{"formula": "surface-hydroxylated m-HfO2(001) (7.6 OH_br/nm²)", "case": "surface Hf atom (bonded to 6 O, and to O of the adsorbate; 1.1 Å below the adsorbate-free surface's top heavy atom) beside reacted hexafluoroacetylacetone (enol) (split into C5HF6O2 (on Hf) and H (on O)), coverage 0.95 per nm²", "xc": "PBEsol ΔSCF on r2SCAN+rVV10 geometries", "remark": "its lab check passed, but had no case like this; other products may be lower; less sure for a transition metal in a compound", "Hf 4f7/2 core-level shift with respect to the substrate line [eV]": 0.42}